First-principles data

* single molybdenum adatom on copper (100) subjected to 1.5% in-plane biaxial compression: DFT (PBEsol) (remark: the same calculation in r2SCAN+rVV10 missed its lab check on metal adatoms) energy of adsorption from the free atom (negative for stable adsorption) -3.147 eV